{"compound": "Cu6InGa", "space_group": "P-6m2", "method": "DFT-LDA", "density of states within about 0.4 eV of the Fermi energy [states/eV per atom]": 0.310}
{"compound": "IrSn4(100)", "space_group": "P4/nbm, tetragonal", "system": "12.7 Å thick film", "method": "hybrid DFT (HSE06)", "remark": "doubtful", "density of states within about 0.2 eV of the Fermi energy [states/eV per atom]": 0.420}
{"compound": "Pt7Ag2", "space_group": "P-31m", "system": "(0001) surface, 6.9 Å film", "method": "SCAN+rVV10", "computed band-gap energy [eV]": 0.00}
{"compound": "MnFeHfSi2", "space_group": "I-4m2", "method": "DFT (PBEsol)", "density of states within about 0.4 eV of the Fermi energy [states/eV per atom]": 0.682, "spin polarisation near the Fermi level [%]": -34.50, "largest single-site spin moment (m_max) [Bohr magnetons]": 1.901}
{"compound": "VMo", "space_group": "Fd-3m", "system": "(111) surface, 10.5 Å film", "method": "DFT (r2SCAN)", "work function φ [eV]": 3.77}
{"compound": "Y4SnSbSeS", "space_group": "P2/m, monoclinic", "method": "vdW-DF2", "density of states within about 0.4 eV of the Fermi energy [states/eV per atom]": 0.341, "mixing energy relative to Y4SnSbSe2 and Y4SnSbS2 in the P2/m structure [meV/atom]": 1.107}
{"compound": "InScO3", "space_group": "R3m", "system": "(11-20) surface, 5.1 Å film", "method": "DFT (PBEsol)", "conduction band minimum below the vacuum level [eV]": 4.05}
{"compound": "Ti2CN", "space_group": "P-1", "system": "P substituting for C (site 1 of 2), 1 in 6", "method": "DFT (r2SCAN)", "energy of substitution [eV]": 2.03}
{"compound": "ZrCoSi2", "space_group": "Immm, orthorhombic", "system": "Hf dopant on a Zr site (14-fold site), substitution level 1/8", "method": "PET-OMat-S (machine-learned potential)", "energy of substitution [eV]": 0.32}
{"compound": "PtCu2Al", "space_group": "F-43m, cubic", "method": "DFT (PBEsol)", "volume per atom [Å3/atom]": 13.0}
{"compound": "RbNdS2(11-20)", "space_group": "R-3m, rhombohedral", "system": "4.1 Å thick film", "method": "DFT (PBEsol)", "computed band-gap energy [eV]": 0.29}
{"compound": "Ti13Ni2", "space_group": "P-1, triclinic", "method": "DFT (PBEsol)", "bulk modulus B [GPa]": 125}
{"compound": "Cs2SnZn2Te4(010)", "space_group": "C2/m, monoclinic", "system": "6.7 Å thick film", "method": "DFT (r2SCAN)", "surface energy [J/m²]": 0.28}
{"compound": "ordered Sn0.5Ge0.5", "space_group": "C2/m, monoclinic", "method": "DFT (PBEsol)", "density of states within about 0.2 eV of the Fermi energy [states/eV per atom]": 0.444}
{"compound": "MgSn2HgTe4", "space_group": "P2/m, monoclinic", "system": "neutral Li interstitial, 32-atom cell, chemical potentials of the pure elements", "method": "vdW-DF3-opt1", "remark": "doubtful: it includes the strain energy of another functional's geometry", "E_form [eV]": -0.93}
{"compound": "Sn2GeSi9", "space_group": "Pmm2, orthorhombic", "system": "P dopant on a Si site (site 4 of 9), substitution level 1/36", "method": "DFT (r2SCAN)", "lattice parameter along the a axis [Å]": 3.986, "b [Å]": 4.011, "c-axis length [Å]": 16.83, "average of the 4 shortest interatomic distances from the doping site [Å]": 2.369, "ΔV/V (per-atom volumes) [%]": -0.539}